DFT results

When the Cl<sub>Se</sub> defect in La<sub>2</sub>RhSe [No. 166] (1/7 substitution) is calculated with hybrid DFT (HSE06) (remark: doubtful: it includes the strain energy of another functional's geometry), the substitution energy is 0.16 eV.

When the neutral V<sub>Sc</sub> defect in MgScPd<sub>4</sub>Ga<sub>2</sub> [No. 166] (vs. pure elements, 32 atoms/cell) is calculated with hybrid DFT (HSE06) (remark: doubtful: it includes the strain energy of another functional's geometry), the energy of formation is 2.77 eV.